DFT results

crystal  system  functional  remark  high-frequency dielectric constant along a  high-frequency relative permittivity ε∞ in the b direction  ε^∞_cc
Sr-site-substituted SrTiO₃ in the perovskite structure (1 Ba per 4 f.u.)  (110)-oriented film under +2% biaxial strain, space group Pm, pseudocubic axes with a ≤ b  PBEsol  the same calculation in PBEsol on the r2SCAN+rVV10 structure missed its lab check; for one orientation of the dopants  5.95  5.95  5.65
anatase-type TiO₂–SiO₂ superlattice with (100) stacking  1 and 1 cation planes in turn, stress-free, space group P21/m, the ideal anatase cell's axes  PBEsol  the same calculation in PBEsol on the r2SCAN+rVV10 structure missed its lab check  4.91  5.06  4.74
rutile TiO2  (110) film at -2% biaxial strain, space group Imma, the ideal rutile cell's axes a ≤ b  PBEsol  the same calculation in PBEsol on the r2SCAN+rVV10 structure missed its lab check  6.97  6.97  8.43
rutile TiO₂ with 1 Be_Ti and 1 V_O per 16-f.u. cell  space group P1, lowest-energy configuration sampled, fully relaxed at zero pressure, a ≤ b in the parent rutile frame  LDA  the same calculation in PBEsol on the r2SCAN+rVV10 structure missed its lab check; the rutile cell is partly reconstructed; the rutile cell can't hold a distortion that may lower it  6.52  6.58  7.74
anatase TiO2 with 2 Zn for Ti and 4 Ta for Ti in 12 formula units  lowest arrangement found, stress-free, space group P-1, the ideal anatase cell's axes a ≤ b  PBEsol on r2SCAN+rVV10 geometries  this method missed its lab check  5.90  5.91  5.39
rutile TiO₂ with 2 Dy_Ti and 1 V_O per 16-f.u. cell  space group P1, lowest-energy configuration sampled, fully relaxed at zero pressure, a ≤ b in the parent rutile frame  LDA  the same calculation in PBEsol on the r2SCAN+rVV10 structure missed its lab check; the rutile cell is partly reconstructed; the rutile cell can't hold a distortion that may lower it  6.40  6.30  7.26
TiO₂ in the rutile structure with Sn occupying 1 of the Ti sites in 8 formula units  (001) film at -2% biaxial strain, space group Immm, the ideal rutile cell's axes a ≤ b  r2SCAN+rVV10  not checked against measurements; functionals give different space groups; from finite fields, so perhaps 2-3% low  6.03  6.03  6.96
rutile cell of 8 TiO₂ formula units in which 1 Be and 2 Ta occupy Ti sites  stress-free Cm structure, most stable atomic arrangement found, ideal rutile cell setting (a ≤ b)  LDA  the same calculation in PBEsol on the r2SCAN+rVV10 structure missed its lab check; the rutile cell is partly reconstructed  6.03  6.28  6.83
rutile TiO₂ with 2 Al_Ti and 1 V_O per 16-f.u. cell  lowest-energy configuration found, (101) film coherently strained to MoO₂, space group P1, ideal rutile axes  PBEsol on r2SCAN+rVV10 geometries  this method missed its lab check; the rutile cell can't hold a distortion that may lower it; for one orientation of the dopants  5.56  5.79  7.32
anatase TiO2 with 1 Sc for Ti and 1 Ta for Ti in 8 formula units  lowest arrangement found, stress-free, space group P-42m, the ideal anatase cell's axes a ≤ b  PBEsol  the same calculation in PBEsol on the r2SCAN+rVV10 structure missed its lab check  6.32  6.32  5.71
perovskite SrCeO3  stress-free, space group Pnma, pseudocubic axes a ≤ b ≤ c  PBEsol on r2SCAN+rVV10 geometries  this method missed its lab check  5.19  5.30  5.30
Sr-site-substituted SrTiO₃ in the perovskite structure (3 Ba per 4 f.u.)  lowest arrangement found, (111) film at +2% biaxial strain, space group Pm, pseudocubic axes a ≤ b ≤ c  PBEsol on r2SCAN+rVV10 geometries  this method missed its lab check; for one orientation of the dopants  5.70  5.67  5.67
TiO₂ in the rutile structure with Ge occupying 1 of the Ti sites in 8 formula units  stress-free, space group C2/m, the ideal rutile cell's axes a ≤ b  PBEsol  the same calculation in PBEsol on the r2SCAN+rVV10 structure missed its lab check  6.76  6.76  8.14
Al-doped anatase TiO₂ with 1 Al on the Ti sublattice and 1 Li at interstitial sites per 8 f.u.  energetically preferred among sampled configurations, mechanically free, P222 structure, axes a ≤ b of the anatase parent cell  PBEsol on r2SCAN+rVV10 geometries  this method missed its lab check  6.34  6.34  5.81
boron-doped TiO₂ anatase (2 B in place of titanium and 1 vacant oxygen site in 8 formula units)  energetically preferred among sampled configurations, mechanically free, P1 structure, axes a ≤ b of the anatase parent cell  PBEsol  the same calculation in PBEsol on the r2SCAN+rVV10 structure missed its lab check; the anatase cell is probably only metastable  5.59  5.49  4.52
perovskite SrHfO₃ with 2 substitutional Ga_Hf and 1 V_O in 8 formula units  lowest arrangement found, stress-free, space group Amm2, pseudocubic axes a ≤ b ≤ c  PBEsol  the same calculation in PBEsol on the r2SCAN+rVV10 structure missed its lab check; its symmetry isn't settled  4.41  4.41  4.28
SrTiO₃ perovskite (1 Ga replacing Ti, 1 H interstitial, 4-f.u. cell)  lowest in energy of the configurations tested, no applied stress, space group Pm, referred to pseudocubic axes a ≤ b ≤ c  LDA  the same calculation in PBEsol on the r2SCAN+rVV10 structure missed its lab check  5.49  5.24  5.51
Sr-site-substituted SrTiO₃ in the perovskite structure (1 Cd per 8 f.u.)  stress-free, space group C2, pseudocubic axes a ≤ b ≤ c  PBEsol  the same calculation in PBEsol on the r2SCAN+rVV10 structure missed its lab check  6.49  6.19  6.19
perovskite polymorph of SrSnO₃  film orientation: (001), biaxial strain: -3%, SG: I4/mcm, axes: pseudocubic, a ≤ b  PBEsol on r2SCAN+rVV10 geometries  this method missed its lab check  4.30  4.30  4.44
perovskite superlattice with SrTiO₃ and CaZrO₃ layered parallel to the (111) plane  2 and 2 cation planes in turn, stress-free, space group R3, pseudocubic axes a ≤ b ≤ c  LDA  the same calculation in PBEsol on the r2SCAN+rVV10 structure missed its lab check  5.16  5.16  5.17
(La, Na) co-doped Ruddlesden-Popper Sr₂TiO₄ (2 La and 2 Na on Sr sites per 4 formula units)  lowest arrangement found, stress-free, space group Cmm2, the ideal Ruddlesden-Popper cell's axes a ≤ b  PBEsol  the same calculation in PBEsol on the r2SCAN+rVV10 structure missed its lab check  5.07  5.08  4.62
Ruddlesden-Popper Ba2HfO4  (001) film at 0% biaxial strain, space group I4/mmm, the ideal Ruddlesden-Popper cell's axes a ≤ b  PBEsol  the same calculation in PBEsol on the r2SCAN+rVV10 structure missed its lab check  4.40  4.40  4.54
perovskite polymorph of SrTiO₃  (110) film clamped to the lattice of SrNbO3, space group Cc, pseudocubic axes a ≤ b  PBEsol on r2SCAN+rVV10 geometries  this method missed its lab check  5.86  5.86  5.51
rutile TiO₂  (111) film coherently strained to MoO₂, space group C2/c, ideal rutile axes with a ≤ b  LDA  the same calculation in PBEsol on the r2SCAN+rVV10 structure missed its lab check  6.48  6.48  8.28